crystal & functional & distance to the nearest Pd atom (at the easiest hop's saddle) [Å] & height above the clean surface's outermost atom (at the easiest hop's saddle) [Å] & Bader charge (at the easiest hop's saddle) [e] & magnitude of its Hirshfeld spin moment (at the easiest hop's saddle) [μB] \\
\hline
single Y atom adsorbed on Pd(100) & DFT (PBEsol) & 2.41 & 1.82 & 1.45 & 0.00 \\